Calculated properties

- B1 AgBr: r2SCAN harmonic average of the effective mass of holes over crystal directions 0.575 m0; vs lab value: hole mass 1.71 m_e (single crystal, polaron mass; one of two values from band anisotropy, cyclotron resonance)
- ScSn2NbO6 (P4/mmm): PBE (remark: doubtful) harmonic average of the effective mass of holes over crystal directions 0.400 m0
- spinel Na2O4W, +0.8% biaxial strain in the (001) plane: LDA harmonic average of the effective mass of holes over crystal directions 4.269 m0
- MgPbS2 (Pmmn): PBEsol harmonic average of the effective mass of holes over crystal directions 0.386 m0, Hill-averaged shear modulus GH 32.57 GPa, VRH Young's modulus 83.80 GPa, Poisson's ratio (Voigt–Reuss–Hill average) 0.287, polycrystalline longitudinal elastic wave velocity vl 4.392 km s⁻¹
- GeO8Si2Sn (Pm), +1.5% biaxial strain in the (001) plane: PBEsol harmonic average of the effective mass of holes over crystal directions 1.380 m0, elastic strain energy 4.917 meV per atom, mean biaxial stress (tension positive) 5.656 GPa
- CaO6SrTi2 (P4/mmm), on the lattice of SrCaZr2O6: PBE (remark: doubtful) harmonic average of the effective mass of holes over crystal directions 1.362 m0
- rhombohedral AlBiO3 (R3c): PBEsol (remark: doubtful) harmonic average of the effective mass of holes over crystal directions 1.534 m0
- O6PbSr2Ti (Fm-3m): PBE (remark: doubtful) harmonic average of the effective mass of holes over crystal directions 1.188 m0
- SSe5Sn3 (P3m1): rev-vdW-DF2 harmonic average of the effective mass of holes over crystal directions 0.642 m0
- BiGeS4Sb (R3m): LDA (remark: doubtful: the gap is so narrow that the bands may be inverted) harmonic average of the effective mass of holes over crystal directions 0.256 m0
- AgGaMg2Se4 (Pmn2_1), +1.2% biaxial strain in the (010) plane: r2SCAN harmonic average of the effective mass of holes over crystal directions 0.596 m0, elastic strain energy 1.764 meV per atom, mean biaxial stress (tension positive) 0.947 GPa
- N2SiZn (R3m), at 5 GPa: r2SCAN harmonic average of the effective mass of holes over crystal directions 0.708 m0
- AlB7N8 (Cm): PBE+D3(BJ) (remark: doubtful) harmonic average of the effective mass of holes over crystal directions 1.065 m0
- BaO3P (P2_1/c), +3% uniaxial strain along [100]: PBE harmonic average of the effective mass of holes over crystal directions 3.485 m0, elastic strain energy 1.872 meV per atom, uniaxial normal stress (compression negative) 1.232 GPa
- MgO6Zn5 (Cm), +2.4% uniaxial strain along [100], other dimensions held: PBE harmonic average of the effective mass of holes over crystal directions 0.567 m0, elastic strain energy 3.101 meV per atom, uniaxial normal stress (compression negative) 4.350 GPa
- Al4As3Sb (P-43m): r²SCAN+D3(BJ) harmonic average of the effective mass of holes over crystal directions 0.241 m0
- GeO4Si (P-42_1m), +2% biaxial strain in the (001) plane: PBEsol harmonic average of the effective mass of holes over crystal directions 1.332 m0, elastic strain energy 8.133 meV per atom, mean biaxial stress (tension positive) 7.622 GPa
- 2H-Si, +4.5% biaxial strain in the (0001) plane: optB86b-vdW (remark: doubtful: the gap is so narrow that the bands may be inverted) harmonic average of the effective mass of holes over crystal directions 0.229 m0; vs lab value: unstrained Si (Fd-3m): hole mass 0.52 m_e
- BaHf2O6Pb (P4/mmm), +0.75% biaxial strain in the (110) plane: PBEsol (remark: doubtful) harmonic average of the effective mass of holes over crystal directions 1.504 m0
- MgLa2O4 (I4/mmm), +1.6% uniaxial strain along [110]: LDA (remark: doubtful) harmonic average of the effective mass of holes over crystal directions 1.816 m0
- In2MgS4 (Fd-3m): PBE (remark: doubtful) harmonic average of the effective mass of holes over crystal directions 0.762 m0
- Rb2S3 (Cmc2_1), on the lattice of K2S3: PBEsol (remark: doubtful) harmonic average of the effective mass of holes over crystal directions 1.928 m0
- O5Ta2 (Cmmm), -1.5% biaxial strain in the (001) plane: SCAN harmonic average of the effective mass of holes over crystal directions 2.181 m0
- scheelite-type O4SrW, +3.6% uniaxial strain along [001]: PBE harmonic average of the effective mass of holes over crystal directions 2.493 m0